Relaxed structures from a DFT study of a Si vacancy near the interface of SiO2 on 4H-SiC(11-20)

They can include metastable forms and reference structures, such as a clean host or a free molecule. Learned potentials proposed many of the starting structures, and made any amorphous part.

A periodic cell (C80H4O57Si105, charge -1, net moment 1 μB), relaxed in r2SCAN:
246
Lattice="10.6618 0 0 0 10.0772 0 0.455 0.5969 26.1351" pbc="T T T"
C 8.09 2.107 0.525
Si 2.792 0.148 0.624
C 2.809 2.074 0.579
C 6.4 9.511 0.614
Si 8.1 0.204 0.72
Si 4.559 5.181 0.729
C 4.536 7.069 0.66
C 10.034 7.215 0.746
Si 6.328 7.614 0.671
Si 1.001 2.623 0.754
Si 6.315 2.715 0.773
C 0.916 4.521 0.786
C 6.325 4.587 0.824
Si 9.906 5.343 0.796
C 1.075 9.507 0.769
Si 1.163 7.66 0.895
Si 9.001 2.719 2.146
Si 5.429 0.139 2.171
Si 0.107 0.16 2.235
Si 3.677 2.658 2.189
C 3.667 4.542 2.245
C 7.249 7.098 2.233
Si 9.027 7.761 2.246
C 3.656 9.607 2.201
C 8.992 9.648 2.237
C 0.101 2.044 2.252
C 5.444 2.028 2.261
C 9.008 4.611 2.277
Si 1.892 5.149 2.3
Si 7.229 5.213 2.325
Si 3.701 7.701 2.258
C 1.963 7.021 2.379
C 2.772 2.046 3.743
C 8.112 2.075 3.727
C 6.334 9.603 3.735
Si 2.779 0.153 3.759
Si 8.106 0.181 3.773
Si 0.989 2.666 3.799
Si 6.328 2.668 3.797
C 0.994 4.548 3.826
C 6.327 4.559 3.83
Si 4.554 5.185 3.797
Si 9.886 5.199 3.823
C 4.588 7.086 3.784
C 9.891 7.102 3.795
Si 1.013 7.705 3.836
Si 6.356 7.718 3.783
C 1.004 9.596 3.773
Si 0.107 0.151 5.324
Si 5.439 0.15 5.304
C 0.103 2.042 5.329
C 5.438 2.045 5.326
Si 3.658 2.667 5.307
Si 8.99 2.677 5.309
C 3.661 4.558 5.327
C 8.992 4.564 5.346
C 7.225 7.088 5.329
Si 3.673 7.707 5.326
Si 8.997 7.717 5.338
C 3.662 9.597 5.302
C 8.987 9.609 5.312
Si 1.885 5.185 5.357
Si 7.215 5.191 5.367
C 1.894 7.082 5.359
C 2.766 2.043 6.843
C 8.097 2.048 6.849
C 6.322 9.596 6.849
Si 0.987 2.667 6.879
Si 6.319 2.668 6.88
C 0.991 4.555 6.884
C 6.323 4.558 6.902
Si 4.548 5.186 6.877
Si 9.876 5.19 6.889
C 4.554 7.081 6.857
C 9.882 7.087 6.872
Si 0.998 7.707 6.89
Si 6.33 7.707 6.874
C 0.991 9.597 6.862
Si 2.77 10.225 6.855
Si 8.099 10.231 6.863
C 5.429 2.045 8.413
C 10.753 2.043 8.414
Si 3.648 2.664 8.398
Si 8.977 2.668 8.412
C 3.657 4.553 8.402
C 8.983 4.556 8.414
Si 1.877 5.184 8.429
C 1.885 7.082 8.415
C 7.215 7.081 8.412
Si 3.663 7.702 8.401
Si 8.99 7.707 8.419
C 3.653 9.591 8.39
C 8.979 9.597 8.398
Si 5.431 10.224 8.407
Si 10.756 10.227 8.412
Si 7.212 5.186 8.46
C 2.745 2.031 9.916
C 8.085 2.04 9.944
C 4.556 7.073 9.921
C 9.88 7.08 9.947
C 0.973 9.597 9.947
C 6.312 9.589 9.944
Si 2.751 10.217 9.937
Si 0.969 2.666 9.975
Si 6.312 2.669 9.975
C 0.975 4.552 9.952
C 6.328 4.558 10.025
Si 4.551 5.179 9.95
Si 9.861 5.183 9.964
Si 0.99 7.705 9.957
Si 6.333 7.697 9.96
Si 8.089 10.223 9.95
C 3.627 4.531 11.432
C 5.399 2.038 11.49
C 10.733 2.056 11.529
Si 3.623 2.651 11.455
Si 8.959 2.67 11.503
C 8.988 4.552 11.493
Si 1.876 5.182 11.488
C 1.89 7.077 11.472
C 7.241 7.085 11.498
Si 3.66 7.689 11.453
Si 9.017 7.706 11.508
C 3.638 9.576 11.467
C 8.968 9.594 11.48
Si 5.402 10.225 11.485
Si 10.742 10.234 11.504
Si 7.226 5.197 11.628
C 2.7 2.002 12.937
C 4.596 7.003 12.921
C 8.041 2.018 13.024
C 1.068 4.6 13.048
Si 4.456 5.13 12.982
Si 9.914 5.178 13.031
C 9.923 7.073 13.026
Si 1.029 7.71 13.032
Si 6.334 7.709 13.009
C 0.963 9.584 13.027
C 6.255 9.614 13.023
Si 2.724 10.204 13.007
Si 8.047 10.199 13.029
Si 6.28 2.622 13.064
Si 0.975 2.704 13.096
C 6.192 4.5 13.151
Si 3.821 7.65 14.428
Si 3.512 2.57 14.474
Si 8.943 2.763 14.466
C 9.155 4.531 14.486
C 2.039 7.181 14.548
C 3.686 9.497 14.492
C 8.954 9.498 14.489
Si 10.656 10.179 14.538
C 5.314 2.019 14.589
C 10.691 1.973 14.601
C 3.625 4.468 14.576
O 6.337 4.917 14.609
Si 1.928 5.294 14.629
C 7.203 7.334 14.579
Si 8.991 7.606 14.575
Si 5.4 10.215 14.622
H 8.47 9.885 15.395
H 2.84 2.06 15.683
Si 5.146 4.363 15.662
O 5.539 2.76 15.844
O 4.724 7.247 15.778
O 3.008 9.47 15.808
O 0.965 5.05 15.905
Si 9.976 5.244 15.901
O 9.706 6.882 15.893
O 0.511 9.424 15.898
O 6.098 9.511 15.939
O 8.431 2.287 15.984
O 0.322 2.375 16.004
Si 6.242 7.864 16.029
Si 1.744 8.383 15.959
Si 9.666 2.773 16.937
O 4.998 4.836 17.218
O 9.585 4.381 17.253
O 1.7 7.61 17.365
O 6.928 7.488 17.466
O 9.679 2.017 18.344
Si 4.763 4.397 18.764
Si 1.776 7.857 18.943
Si 7.234 8.147 18.921
O 4 2.987 18.971
O 8.66 8.933 18.967
O 3.327 8.206 19.238
O 5.946 9.079 19.195
O 6.219 4.298 19.436
O 0.669 8.961 19.362
O 3.965 0.518 19.542
O 3.876 5.456 19.612
O 1.49 6.516 19.81
Si 9.405 2.137 19.917
Si 4.484 9.128 19.861
Si 3.442 1.919 20.041
Si 9.879 9.257 20.006
O 1.832 1.999 20.142
O 7.316 7.11 20.149
O 7.868 2.466 20.256
O 9.781 0.7 20.516
Si 2.639 5.723 20.631
O 10.31 3.253 20.661
Si 7.002 3.731 20.723
Si 1.141 3.005 21.207
O 1.981 4.383 21.232
O 7.888 4.922 21.334
O 9.747 8.436 21.387
O 4.628 8.736 21.43
O 3.876 2.058 21.595
Si 7.283 6.389 21.59
O 6.019 3.352 21.927
O 3.169 6.583 21.903
O 5.759 6.431 22.146
Si 4.486 7.41 22.35
Si 5.061 2.295 22.644
O 1.114 2.378 22.718
O 8.186 7.017 22.771
Si 9.021 8.391 22.819
O 5.87 0.945 22.975
O 7.981 9.587 23.128
Si 7.161 0.662 23.914
O 8.057 2.016 23.941
O 4.399 7.88 23.897
O 4.484 2.889 24.02
O 10.031 3.737 24.012
O 10.166 8.321 23.964
Si 0.872 3.15 24.121
O 2.212 4.07 24.347
O 7.589 4.553 24.442
Si 8.641 3.292 24.745
Si 3.622 3.672 25.119
Si 3.952 8.336 25.373
Si 10.299 8.982 25.421
O 6.456 10.452 25.375
O 4.318 5.089 25.535
Si 7.762 5.782 25.515
O 7.444 7.406 25.479
O 0.963 9.954 25.543
O 3.856 9.975 25.484
O 9.14 10.109 25.538
O 0.77 2.453 25.593
H 5.999 2.876 25.742
O 9.375 5.63 25.685
O 2.461 7.733 25.706
H 1.896 5.523 26.054

A periodic cell (C80H4O57Si105, charge -1, net moment 1 μB), relaxed in r2SCAN:
246
Lattice="10.6618 0 0 0 10.0772 0 0.455 0.5969 26.1351" pbc="T T T"
C 8.102 2.115 0.52
Si 2.803 0.156 0.621
C 2.821 2.079 0.579
C 6.414 9.52 0.611
Si 8.115 0.212 0.716
Si 4.57 5.188 0.718
C 4.549 7.077 0.66
C 10.049 7.223 0.749
Si 6.34 7.625 0.664
Si 1.014 2.631 0.753
Si 6.328 2.725 0.764
C 0.93 4.53 0.774
C 6.336 4.597 0.811
Si 9.918 5.353 0.784
C 1.086 9.515 0.762
Si 1.175 7.67 0.894
Si 9.017 2.729 2.137
Si 0.122 0.172 2.228
Si 5.444 0.15 2.162
Si 3.692 2.668 2.184
C 3.682 4.552 2.237
C 7.266 7.109 2.223
Si 9.043 7.771 2.241
C 3.671 9.617 2.196
C 9.009 9.659 2.232
C 5.458 2.039 2.252
C 0.116 2.056 2.252
C 9.024 4.621 2.266
Si 1.908 5.16 2.288
Si 7.245 5.224 2.306
Si 3.716 7.712 2.254
C 1.98 7.031 2.376
C 2.789 2.059 3.738
C 8.129 2.088 3.719
C 6.351 9.616 3.725
Si 2.795 0.166 3.753
Si 8.122 0.194 3.765
Si 1.007 2.679 3.793
Si 6.345 2.682 3.782
C 1.013 4.56 3.816
C 6.345 4.572 3.809
Si 4.573 5.198 3.784
Si 9.906 5.212 3.809
C 4.607 7.099 3.779
C 9.91 7.114 3.789
Si 1.032 7.718 3.831
Si 6.375 7.732 3.771
C 1.021 9.608 3.767
Si 0.125 0.166 5.317
Si 5.456 0.166 5.291
C 0.122 2.057 5.323
C 5.457 2.059 5.311
Si 3.678 2.682 5.299
Si 9.01 2.692 5.297
C 3.684 4.572 5.317
C 9.015 4.579 5.33
Si 1.909 5.2 5.344
Si 7.238 5.207 5.337
C 7.248 7.104 5.315
Si 3.695 7.723 5.32
Si 9.019 7.732 5.329
C 3.68 9.612 5.296
C 9.005 9.624 5.305
C 1.916 7.097 5.354
Si 2.787 0.165 6.848
C 2.787 2.061 6.839
C 8.118 2.064 6.837
C 6.339 9.615 6.836
Si 8.116 0.169 6.852
Si 1.009 2.682 6.871
Si 6.34 2.686 6.856
C 1.02 4.571 6.873
C 6.351 4.576 6.86
Si 4.575 5.204 6.861
Si 9.908 5.207 6.868
C 4.579 7.1 6.853
C 9.908 7.104 6.864
Si 1.024 7.724 6.884
Si 6.354 7.727 6.858
C 1.008 9.613 6.856
C 5.449 2.063 8.385
C 10.777 2.058 8.408
Si 3.671 2.684 8.393
Si 9.003 2.683 8.395
C 3.691 4.573 8.392
C 9.021 4.574 8.39
Si 1.914 5.201 8.415
Si 7.248 5.21 8.394
C 1.914 7.098 8.411
C 7.246 7.104 8.392
Si 3.689 7.724 8.399
Si 9.021 7.726 8.411
C 3.665 9.614 8.387
C 8.995 9.613 8.391
Si 5.444 10.244 8.389
Si 10.771 10.241 8.405
C 2.768 2.059 9.922
C 8.105 2.051 9.926
Si 6.332 2.693 9.933
C 1.028 4.567 9.946
C 6.374 4.583 9.919
Si 4.595 5.206 9.932
Si 9.919 5.202 9.929
C 4.589 7.101 9.922
C 9.917 7.1 9.945
Si 6.361 7.728 9.943
C 0.981 9.609 9.941
C 6.314 9.614 9.931
Si 2.754 10.241 9.934
Si 8.095 10.233 9.94
Si 0.997 2.68 9.966
Si 1.03 7.717 9.96
C 5.405 2.066 11.436
C 9.052 4.548 11.447
C 10.764 2.054 11.52
Si 3.647 2.691 11.468
Si 8.989 2.674 11.472
C 3.708 4.576 11.45
Si 1.952 5.186 11.484
Si 7.287 5.222 11.474
C 1.942 7.081 11.483
C 7.278 7.117 11.476
Si 3.714 7.726 11.472
Si 9.049 7.71 11.521
C 3.609 9.61 11.468
C 8.959 9.611 11.489
Si 10.738 10.232 11.496
Si 5.366 10.268 11.458
C 6.279 4.496 12.813
Si 10.069 5.125 12.923
C 2.754 2.042 12.996
C 8.049 2.079 12.998
Si 6.29 2.669 12.997
Si 4.614 5.222 13.001
C 9.978 6.985 13.005
C 4.701 7.099 12.967
Si 1.047 7.693 13.035
Si 6.447 7.853 13.01
C 0.912 9.563 13.031
C 6.184 9.718 12.992
Si 2.705 10.242 13.034
Si 7.953 10.266 12.987
Si 1.001 2.641 13.11
C 1.162 4.547 13.054
Si 3.838 7.753 14.447
Si 3.618 2.703 14.52
Si 8.89 2.817 14.468
C 9.218 4.668 14.492
C 2.058 7.199 14.547
C 7.641 7.889 14.546
C 8.55 9.352 14.487
C 3.646 9.6 14.521
Si 10.406 9.977 14.49
C 10.564 1.884 14.565
C 5.413 2.171 14.608
C 3.801 4.597 14.571
Si 2.076 5.318 14.606
Si 8.946 6.632 14.58
Si 5.41 10.278 14.725
H 8.204 9.897 15.372
O 5.872 3.127 15.642
H 2.92 2.268 15.747
O 6.396 5.805 15.681
Si 5.239 4.679 15.846
O 4.663 7.418 15.806
O 0.322 9.288 15.848
O 2.841 9.584 15.765
O 1.189 4.876 15.902
Si 1.676 8.4 15.944
O 6.079 9.451 15.946
O 0.291 2.155 15.979
O 8.412 2.338 15.985
Si 10.241 5.078 16.016
O 9.825 6.662 16.003
Si 6.34 7.646 15.98
Si 9.691 2.591 16.96
O 9.798 4.19 17.298
O 4.583 4.727 17.346
O 1.658 7.639 17.363
O 6.988 7.524 17.495
O 9.612 1.84 18.361
Si 4.648 4.329 18.888
Si 1.776 7.829 18.95
Si 7.227 8.165 18.941
O 8.668 8.927 19.027
O 4.017 2.876 19.169
O 3.353 8.084 19.216
O 5.933 9.103 19.228
O 6.188 4.302 19.374
O 0.693 8.953 19.411
O 3.801 10.484 19.591
O 3.824 5.353 19.822
O 1.457 6.491 19.817
Si 9.339 2.06 19.937
Si 4.458 9.062 19.861
Si 9.893 9.223 20.055
Si 3.363 1.808 20.162
O 1.762 1.996 20.192
O 7.802 2.428 20.227
O 7.274 7.119 20.18
O 9.753 0.66 20.598
O 10.225 3.216 20.641
Si 6.93 3.703 20.674
Si 2.543 5.706 20.735
Si 1.04 2.99 21.242
O 1.823 4.396 21.334
O 7.8 4.879 21.34
O 9.77 8.371 21.419
O 4.593 8.681 21.433
Si 7.226 6.362 21.597
O 3.769 1.874 21.728
O 5.875 3.292 21.808
O 3.075 6.589 21.993
O 5.702 6.383 22.163
Si 4.441 7.377 22.374
Si 5.025 2.235 22.653
O 1.03 2.335 22.741
O 8.143 6.986 22.779
Si 9.011 8.344 22.834
O 5.903 0.93 22.974
O 8.001 9.568 23.135
Si 7.192 0.656 23.912
O 8.082 2.017 23.93
O 4.413 7.88 23.912
O 4.526 2.885 24.036
O 10.041 3.768 24.036
O 10.151 8.277 23.987
Si 0.866 3.139 24.133
O 2.228 4.032 24.331
O 7.594 4.554 24.436
Si 8.648 3.297 24.742
Si 3.638 3.665 25.116
Si 3.964 8.344 25.378
Si 10.307 8.98 25.421
O 6.476 10.464 25.373
O 4.321 5.091 25.529
Si 7.769 5.793 25.5
O 7.449 7.418 25.47
O 0.973 9.954 25.535
O 3.87 9.984 25.482
O 9.153 10.113 25.534
O 0.77 2.452 25.608
H 6.014 2.881 25.735
O 9.379 5.652 25.678
O 2.473 7.74 25.709
H 1.911 5.527 26.04

A periodic cell (C80H4O57Si105, charge -1, net moment 1 μB), relaxed in r2SCAN:
246
Lattice="10.6618 0 0 0 10.0772 0 0.455 0.5969 26.1351" pbc="T T T"
C 8.097 2.116 0.516
Si 2.798 0.157 0.616
C 2.819 2.079 0.577
C 6.41 9.523 0.609
Si 8.111 0.214 0.709
Si 4.564 5.191 0.713
C 4.542 7.08 0.654
C 10.041 7.225 0.736
Si 6.334 7.627 0.656
Si 1.014 2.635 0.76
Si 6.323 2.728 0.76
C 0.925 4.533 0.768
C 6.33 4.6 0.803
Si 9.912 5.356 0.776
C 1.078 9.517 0.752
Si 1.165 7.673 0.886
Si 9.013 2.732 2.131
Si 0.118 0.175 2.22
Si 5.441 0.153 2.157
C 5.455 2.042 2.249
Si 3.69 2.671 2.18
C 3.677 4.555 2.232
C 7.261 7.111 2.213
Si 3.711 7.715 2.246
Si 9.038 7.775 2.229
C 3.667 9.62 2.189
C 9.006 9.662 2.223
C 0.113 2.059 2.254
C 9.02 4.624 2.258
Si 1.903 5.165 2.281
Si 7.241 5.227 2.298
C 1.974 7.036 2.367
Si 2.793 0.17 3.745
C 2.786 2.063 3.733
C 8.126 2.092 3.713
C 6.349 9.62 3.718
Si 8.12 0.198 3.755
Si 1.004 2.683 3.79
Si 6.343 2.685 3.777
C 1.009 4.565 3.809
C 6.342 4.576 3.801
Si 4.57 5.202 3.777
Si 9.902 5.216 3.799
C 4.604 7.103 3.769
C 9.907 7.118 3.776
Si 1.028 7.723 3.821
Si 6.371 7.735 3.76
C 1.019 9.613 3.758
Si 0.126 0.172 5.308
Si 5.457 0.17 5.283
C 0.121 2.063 5.319
C 5.456 2.063 5.306
Si 3.677 2.686 5.291
Si 9.009 2.697 5.29
C 3.68 4.577 5.309
C 9.011 4.584 5.321
Si 1.906 5.206 5.335
Si 7.235 5.211 5.328
C 1.914 7.102 5.342
C 7.245 7.108 5.301
Si 3.692 7.727 5.307
Si 9.016 7.737 5.313
C 3.68 9.617 5.287
C 9.005 9.629 5.293
Si 2.791 0.171 6.838
Si 8.12 0.176 6.84
C 2.789 2.066 6.831
C 8.119 2.07 6.831
C 4.576 7.104 6.837
C 9.906 7.11 6.846
Si 6.351 7.731 6.841
C 1.012 9.62 6.846
C 6.343 9.619 6.825
Si 1.01 2.69 6.864
Si 6.341 2.69 6.851
C 1.016 4.579 6.864
C 6.346 4.579 6.852
Si 4.571 5.209 6.852
Si 9.903 5.213 6.857
Si 1.021 7.731 6.868
C 5.453 2.066 8.384
C 10.782 2.07 8.402
Si 3.675 2.689 8.383
Si 9.006 2.693 8.387
C 3.683 4.578 8.384
C 9.015 4.582 8.38
Si 1.908 5.211 8.404
Si 7.24 5.212 8.388
C 1.91 7.108 8.394
C 7.241 7.107 8.37
Si 3.686 7.729 8.38
Si 9.015 7.734 8.387
C 3.676 9.618 8.374
C 9.005 9.623 8.375
Si 5.453 10.248 8.381
Si 10.782 10.254 8.394
C 2.78 2.065 9.911
C 8.117 2.068 9.923
Si 6.338 2.691 9.937
C 1.02 4.582 9.935
C 6.357 4.58 9.915
Si 4.581 5.208 9.928
Si 9.908 5.213 9.917
C 4.58 7.103 9.899
C 9.91 7.108 9.915
Si 1.02 7.736 9.934
Si 6.357 7.728 9.916
C 1.003 9.628 9.931
C 6.337 9.616 9.915
Si 2.782 10.248 9.925
Si 8.114 10.249 9.924
Si 1.007 2.696 9.958
C 3.685 4.571 11.449
C 9.031 4.581 11.441
C 7.263 7.108 11.437
Si 3.69 7.721 11.437
C 5.432 2.052 11.456
C 10.776 2.089 11.52
Si 3.667 2.689 11.453
Si 8.999 2.693 11.475
Si 1.925 5.219 11.476
Si 7.262 5.216 11.469
C 1.915 7.112 11.455
Si 9.032 7.738 11.464
C 3.662 9.61 11.456
C 8.999 9.624 11.451
Si 5.43 10.245 11.468
Si 10.774 10.266 11.486
C 6.269 4.475 12.836
Si 9.956 5.241 12.945
C 4.622 7.053 12.909
C 8.08 2.032 12.994
C 2.759 2.058 12.957
Si 6.318 2.644 13.033
C 1.096 4.631 13.046
Si 4.577 5.179 13.02
C 9.94 7.114 12.992
Si 6.359 7.735 12.962
Si 1.05 7.757 13.012
C 0.992 9.634 13.016
C 6.286 9.639 13.001
Si 8.064 10.209 12.996
Si 2.768 10.256 13.008
Si 1.029 2.734 13.086
Si 3.815 7.72 14.404
Si 3.609 2.637 14.497
Si 8.951 2.713 14.454
C 9.243 4.524 14.45
C 2.033 7.237 14.523
C 7.237 7.283 14.493
Si 8.995 7.655 14.538
C 8.969 9.532 14.465
C 3.712 9.567 14.49
Si 10.671 10.206 14.527
C 10.722 2.024 14.597
C 5.408 2.084 14.62
C 3.725 4.543 14.593
Si 1.996 5.353 14.611
Si 5.489 10.166 14.705
H 8.447 9.875 15.368
H 2.907 2.158 15.704
O 5.749 2.986 15.739
O 4.555 7.281 15.786
O 2.985 9.552 15.782
O 0.989 5.068 15.859
Si 10.029 5.3 15.928
O 9.692 6.899 15.86
O 6.169 9.256 15.854
O 0.505 9.456 15.893
O 8.462 2.308 15.981
O 0.35 2.407 16.002
Si 5.056 4.5 15.968
O 6.244 5.565 16.035
Si 6.214 7.334 16.03
Si 1.76 8.431 15.96
Si 9.694 2.788 16.944
O 9.613 4.405 17.23
O 4.263 4.51 17.401
O 1.661 7.631 17.354
O 6.898 7.442 17.533
O 9.699 2.049 18.352
Si 4.519 4.205 18.944
Si 7.129 8.161 18.938
Si 1.729 7.785 18.951
O 8.591 8.893 18.991
O 3.322 7.96 19.244
O 5.833 9.125 19.184
O 4.118 2.684 19.269
O 6.077 4.358 19.35
O 0.631 8.914 19.375
O 3.554 10.352 19.692
O 1.371 6.464 19.831
Si 9.296 2.105 19.908
O 3.646 5.157 19.901
Si 4.381 9.003 19.872
Si 9.825 9.209 20.006
O 7.742 2.466 20.115
Si 3.294 1.731 20.245
O 1.727 2.104 20.225
O 7.161 7.174 20.226
O 9.678 0.662 20.488
Si 6.857 3.715 20.612
O 10.129 3.199 20.753
Si 2.42 5.68 20.796
Si 0.957 3.007 21.319
O 7.733 4.881 21.294
O 9.716 8.393 21.394
O 4.603 8.627 21.432
O 1.637 4.456 21.49
Si 7.166 6.356 21.607
O 5.821 3.251 21.748
O 3.713 1.795 21.805
O 3.021 6.592 22.001
O 5.653 6.325 22.205
Si 4.406 7.342 22.387
Si 5.005 2.218 22.655
O 1.001 2.282 22.784
O 8.114 6.975 22.769
Si 8.981 8.337 22.82
O 5.898 0.927 22.978
O 7.981 9.562 23.138
Si 7.186 0.657 23.914
O 8.08 2.017 23.925
O 4.392 7.871 23.913
O 4.545 2.907 24.034
O 10.04 3.77 24.049
O 10.132 8.276 23.967
Si 0.856 3.121 24.156
O 2.223 4.008 24.337
O 7.588 4.554 24.429
Si 8.641 3.298 24.74
Si 3.639 3.663 25.116
Si 3.953 8.345 25.377
Si 10.298 8.978 25.403
O 6.468 10.473 25.375
O 4.309 5.095 25.528
Si 7.761 5.795 25.491
O 7.44 7.42 25.461
O 0.965 9.953 25.523
O 3.864 9.985 25.477
O 9.146 10.114 25.525
O 0.755 2.445 25.631
H 6.01 2.883 25.732
O 9.371 5.656 25.671
O 2.463 7.74 25.704
H 1.907 5.526 26.033

A periodic cell (C80H4O57Si105, charge +1, net moment 1 μB), relaxed in r2SCAN:
246
Lattice="10.6618 0 0 0 10.0772 0 0.455 0.5969 26.1351" pbc="T T T"
C 8.093 2.119 0.522
Si 2.793 0.164 0.622
C 2.809 2.086 0.589
C 6.406 9.523 0.613
Si 8.106 0.217 0.713
Si 4.562 5.193 0.717
C 4.54 7.082 0.656
C 10.039 7.227 0.743
Si 6.332 7.628 0.662
Si 1.004 2.637 0.761
Si 6.319 2.728 0.765
C 0.921 4.535 0.783
C 6.327 4.6 0.817
Si 9.911 5.357 0.785
C 1.078 9.52 0.765
Si 1.166 7.674 0.888
Si 9.007 2.733 2.135
Si 0.112 0.175 2.227
Si 5.435 0.153 2.161
Si 3.683 2.673 2.184
C 3.672 4.556 2.241
C 7.256 7.111 2.227
Si 3.706 7.716 2.248
Si 9.033 7.775 2.234
C 3.662 9.62 2.2
C 8.999 9.662 2.233
C 5.449 2.042 2.259
C 0.105 2.059 2.26
C 9.013 4.625 2.272
Si 1.898 5.165 2.289
Si 7.235 5.227 2.309
C 1.97 7.035 2.376
Si 2.786 0.168 3.75
C 2.779 2.061 3.745
C 8.118 2.09 3.726
C 6.342 9.618 3.731
Si 8.112 0.197 3.761
Si 0.996 2.681 3.793
Si 6.335 2.683 3.783
C 1.001 4.563 3.823
C 6.333 4.574 3.819
Si 4.562 5.201 3.782
Si 9.895 5.215 3.808
C 4.596 7.101 3.78
C 9.9 7.117 3.791
Si 1.021 7.721 3.825
Si 6.364 7.734 3.766
C 1.012 9.611 3.772
Si 0.117 0.168 5.312
Si 5.448 0.166 5.287
C 0.111 2.059 5.331
C 5.446 2.059 5.322
Si 3.666 2.681 5.295
Si 8.999 2.693 5.295
C 3.67 4.572 5.324
C 9.001 4.581 5.341
Si 1.895 5.202 5.341
Si 7.226 5.208 5.339
C 7.237 7.104 5.32
Si 3.683 7.723 5.311
Si 9.008 7.735 5.32
C 3.672 9.611 5.301
C 8.997 9.626 5.31
C 1.905 7.098 5.356
Si 2.781 0.163 6.842
Si 8.11 0.172 6.846
C 2.774 2.057 6.843
C 8.105 2.067 6.848
Si 6.342 7.725 6.847
C 6.334 9.614 6.844
Si 0.996 2.683 6.867
Si 6.328 2.682 6.858
C 1.003 4.572 6.882
C 6.333 4.572 6.88
Si 4.558 5.201 6.856
Si 9.892 5.21 6.867
C 4.568 7.096 6.853
C 9.897 7.106 6.867
Si 1.012 7.726 6.874
C 1.002 9.614 6.863
C 5.434 2.058 8.405
C 10.761 2.063 8.418
Si 3.652 2.673 8.384
Si 8.988 2.689 8.392
C 3.666 4.563 8.399
C 9 4.579 8.412
Si 1.893 5.203 8.41
Si 7.229 5.207 8.4
C 1.903 7.099 8.413
C 7.235 7.099 8.396
Si 3.679 7.717 8.382
Si 9.01 7.733 8.396
C 3.667 9.603 8.392
C 8.994 9.62 8.398
Si 5.441 10.239 8.385
Si 10.773 10.246 8.399
C 2.745 2.035 9.916
C 8.09 2.07 9.943
Si 6.312 2.668 9.946
Si 4.553 5.188 9.927
Si 9.896 5.22 9.931
C 4.581 7.08 9.913
C 9.911 7.113 9.941
Si 1.025 7.728 9.944
Si 6.348 7.725 9.917
C 6.329 9.61 9.936
Si 2.772 10.219 9.931
Si 8.104 10.252 9.93
Si 0.976 2.684 9.96
C 1.003 4.574 9.961
C 6.33 4.562 9.961
C 0.992 9.617 9.953
Si 3.609 2.643 11.441
Si 7.275 5.244 11.421
C 5.385 2.033 11.482
C 10.73 2.088 11.539
Si 8.958 2.703 11.483
C 3.657 4.523 11.455
C 9.012 4.59 11.492
Si 1.897 5.205 11.495
C 1.929 7.096 11.48
C 7.286 7.108 11.454
Si 3.714 7.668 11.451
Si 9.054 7.765 11.474
C 3.667 9.568 11.487
C 8.982 9.652 11.485
Si 5.426 10.211 11.479
Si 10.766 10.268 11.492
C 4.699 6.921 12.927
C 2.696 2.023 12.958
C 7.972 2.141 13.019
Si 6.165 2.721 13.032
Si 4.609 5.005 12.982
Si 9.916 5.285 12.995
C 9.961 7.154 13.015
Si 6.411 7.663 12.992
Si 1.083 7.758 13.024
C 0.983 9.635 13.035
C 6.303 9.577 13.024
Si 2.756 10.214 13.017
Si 8.044 10.262 13.014
Si 0.967 2.735 13.087
C 1.039 4.63 13.076
Si 3.883 7.61 14.419
Si 3.51 2.563 14.504
Si 8.844 2.841 14.476
C 8.884 4.781 14.506
C 2.081 7.199 14.543
C 3.74 9.471 14.493
C 8.957 9.592 14.496
Si 10.669 10.261 14.527
C 5.303 2.011 14.621
C 10.61 2.106 14.6
C 3.713 4.467 14.604
Si 1.971 5.328 14.608
C 7.354 7.008 14.571
Si 9.064 7.741 14.554
Si 5.457 10.177 14.608
C 7.556 5.523 14.663
O 6.582 4.827 15.252
H 8.484 9.964 15.413
H 2.797 2.079 15.701
O 4.81 7.175 15.743
O 0.923 5.048 15.825
O 3.107 9.425 15.828
O 6.232 9.389 15.838
O 5.489 2.703 15.896
Si 5.109 4.317 15.863
O 9.771 7.008 15.887
O 0.595 9.514 15.857
O 8.357 2.434 15.998
O 10.909 2.463 16.013
Si 10 5.388 15.96
Si 6.33 7.755 16.019
Si 1.787 8.413 15.968
Si 9.608 2.858 16.976
O 9.549 4.488 17.235
O 1.662 7.602 17.342
O 4.777 4.77 17.358
O 6.993 7.389 17.449
O 9.59 2.111 18.363
Si 4.708 4.345 18.927
Si 1.757 7.808 18.944
Si 7.222 8.075 18.934
O 8.643 8.866 18.96
O 3.978 2.934 19.137
O 5.907 8.994 19.11
O 3.313 8.145 19.194
O 0.646 8.909 19.347
O 6.232 4.266 19.421
O 3.924 0.457 19.542
O 3.88 5.428 19.776
O 1.477 6.459 19.796
Si 4.465 9.067 19.834
Si 9.356 2.123 19.963
Si 9.86 9.207 20.004
Si 3.388 1.819 20.139
O 1.779 1.954 20.186
O 7.276 7.051 20.166
O 7.821 2.416 20.323
O 9.762 0.663 20.458
O 10.269 3.225 20.701
Si 2.586 5.704 20.718
Si 6.947 3.691 20.756
Si 1.099 2.967 21.257
O 1.925 4.356 21.288
O 7.823 4.873 21.395
O 9.731 8.404 21.387
O 4.63 8.681 21.394
Si 7.237 6.352 21.628
O 3.785 1.881 21.701
O 5.859 3.318 21.859
O 3.091 6.608 21.965
O 5.709 6.393 22.17
Si 4.452 7.396 22.369
Si 5.01 2.231 22.674
O 1.077 2.333 22.756
O 8.153 7.01 22.779
Si 9.011 8.373 22.828
O 5.888 0.926 22.976
O 7.996 9.59 23.123
Si 7.18 0.663 23.917
O 8.061 2.028 23.931
O 4.404 7.911 23.896
O 10.034 3.754 24.021
O 10.162 8.308 23.965
O 4.485 2.862 24.051
Si 0.863 3.143 24.143
O 2.212 4.054 24.346
O 7.586 4.562 24.437
Si 8.64 3.303 24.74
Si 3.62 3.673 25.126
Si 3.955 8.357 25.373
Si 10.302 8.99 25.413
O 6.465 10.463 25.376
O 4.317 5.094 25.53
Si 7.764 5.795 25.506
O 7.447 7.42 25.472
O 0.966 9.964 25.539
O 3.863 9.995 25.485
O 9.143 10.118 25.53
O 0.759 2.459 25.617
H 6.001 2.882 25.74
O 9.375 5.643 25.68
O 2.467 7.747 25.705
H 1.901 5.531 26.048
